When the (20-3) surface of Ho3Pt2 in C2/m is calculated with DFT-r2SCAN, the electron work function is 3.01 eV. We ran DFT-r2SCAN on Li23CuHf12O36 in C2 and found that its magnetic moment is 0.00 Bohr magnetons per atom. When interstitial H (H_i) in Ag2CdSe2SnTe2 in No. 42 is calculated with a hydrogen-like model (on r2SCAN+rVV10's band mass) (remark: a hydrogen-like estimate), the energy separation between the deepest defect level and the nearest band edge is 0.01 eV and the donor level below the CBM is 0.01 eV. When the (010) Cu3SSe2 surface in No. 63 is calculated with DFT-r2SCAN, the electron work function is 5.10 eV. When LaTiNbO6 in P212121 is calculated with DFT-r2SCAN, the mean surface energy of the equilibrium morphology is 1.03 J/m2, the largest {hkl} Wulff area fraction is 49 %, the flatness of the Wulff construction is 1.01, the elongation of the crystal's equilibrium form is 1.02, the sphericity (Wulff construction) is 0.88 and the formation energy of a 5 nm nanoparticle is -3.280 eV per atom. We ran DFT-r2SCAN on Al4GeSe2 in R-3m and found that its magnetic moment is 0.00 Bohr magnetons per atom. We ran DFT-r2SCAN on NiPd2Ti in No. 194 and found that its ρ_calc is 9.65 g/cc, its energy above the convex hull of competing phases is 42 meV/atom, its cohesive energy is 4.94 eV per atom and its total density of states (TDOS) at EF is 0.37 per eV per atom. When MgO8PtV2 in No. 12 is calculated with r2SCAN+U, the calculated Eg^dir is 2.30 eV. When As2Hf2O9 in No. 12 is calculated with DFT-HSE06, the calculated Eg^dir is 6.35 eV and the calculated Eg^SOC is 6.28 eV. When double perovskite CoMnO6Y2 is calculated with DFT-HSE06, the magnetic moment is 0.60 Bohr magnetons per atom. When Ni4Si2Ta3 in No. 63 is calculated with DFT-r2SCAN, the rms group velocity of electrons at the Fermi energy is 1.56 10⁵ m/s, the intraband plasma frequency for a-axis polarisation is 1.47 eV, the intraband plasma frequency for b-axis polarisation is 1.55 eV and the plasma energy along the c direction is 2.29 eV. When CuGeLiS4Zn in No. 7 is calculated with DFT-HSE06, the calculated Eg^dir is 2.94 eV, the calculated Eg^SOC is 2.93 eV, the ρ_calc is 3.58 g/cc and the energy above the convex hull of competing phases is -1 meV/atom. When Al2SiTi in No. 119 is calculated with DFT-r2SCAN, the bulk modulus is 127 GPa. When BaAcCu4 in C2/m is calculated with DFT-r2SCAN, the magnetic moment is 0.00 Bohr magnetons per atom. When B2PtTa2 in No. 65 is calculated with a learned potential, on a structure that the potential relaxed and DFT didn't, the mean atomic volume of the structure optimised with a machine-learned potential and not with DFT is 12.01 A^3/atom, the E_f (MLIP energy and geometry, not DFT-relaxed) is -0.716 eV per atom and the ΔE_MLIP vs. competing phases (MLIP-relaxed, not DFT-relaxed) is 95 meV/atom. When CaCeMn7O24Y7 in No. 1 is calculated with r2SCANh, the volume is 11.5 A^3/atom. When CaO5ReTl in No. 63 is calculated with DFT-r2SCAN, the magnetic moment is 0.00 Bohr magnetons per atom. We ran DFT-r2SCAN on Ge2SmTh in No. 141 and found that its volume is 26.5 A^3/atom. We ran DFT-HSE06 on AuCu16O32Y7 in No. 1 and found that its formation energy is -1.50 eV per atom. When Cs4Cu2Ga2Li4S3Se5 in No. 3 is calculated with DFT-r2SCAN, the r2SCAN-calculated ε_inf is 4.53. We ran r2SCAN+rVV10 on the (312) surface of Al4BiSb3 in I-42m and found that its specific surface energy is 0.81 J/m2. We ran DFT-r2SCAN on VIr4Be3 in Pmmn and found that its ρ_calc is 15.08 g/cc, its energy above the convex hull of competing phases is 32 meV/atom, its cohesive energy is 6.21 eV per atom and its total density of states (TDOS) at EF is 0.24 per eV per atom. We ran r2SCAN+rVV10 on the (20-21) surface of Ba2Pd9Hg in P-6m2 and found that its specific surface energy is 1.38 J/m2. We ran r2SCAN+rVV10 on Cs2Se4SnZn in No. 132 and found that its formation energy is -1.00 eV per atom.